[r²SCAN] RhSi2 [Fm-3m, cubic]: E_form = -0.49 eV atom⁻¹
[LDA] Ge4SF6 [R3, rhombohedral]: E_form = -1.81 eV atom⁻¹
[GGA-PBEsol] BaSr2NiO4 [C2/c, monoclinic]: E_form = -2.23 eV atom⁻¹
[GGA-PBEsol] Ca6MgCd3Ga2 [I4mm, tetragonal]: E_form = -0.34 eV atom⁻¹
[MS2] La4PdAg3 [P4/mmm] (remark: doubtful: it includes the strain energy of another functional's geometry): E_form = -0.33 eV atom⁻¹
[WC] YAgTe2 [P-3m1]: E_form = -0.90 eV atom⁻¹
[r²SCAN] CuGeNO [Pmmn, orthorhombic]: E_form = -0.26 eV atom⁻¹
[GGA-PBEsol] Rh2AgSn [Fm-3m, cubic]: E_form = -0.26 eV atom⁻¹
[r²SCAN] Cs2CdH4 [I4/mmm, tetragonal]: E_form = -0.17 eV atom⁻¹
[HSE] HfZrMo2Ge2 [I4mm, tetragonal]: E_form = -0.60 eV atom⁻¹
[PET-OMAD-S (machine-learned potential)] ordered InSe0.5S0.5 [P2/m, monoclinic] (remark: doubtful: it relaxed to a cell whose proportions differ from the given one's by over 8%): E_form = -0.50 eV atom⁻¹
[BEEF-vdW] LaZnGe3 [I-4m2, tetragonal]: E_form = -0.28 eV atom⁻¹
[PET-OMAD-S (machine-learned potential)] AgAl7 [P4/mmm, tetragonal]: E_form = 0.01 eV atom⁻¹
[r2SCAN-L] ordered WSi0.5Ge0.5 [Cmmm, orthorhombic]: E_form = 0.46 eV atom⁻¹
[LDA] Li2Al2SSe3 [C2, monoclinic]: E_form = -1.15 eV atom⁻¹
[PET-MAD-S 1.6 (machine-learned potential)] CsK3H3Br [Pmmm, orthorhombic]: E_form = -0.69 eV atom⁻¹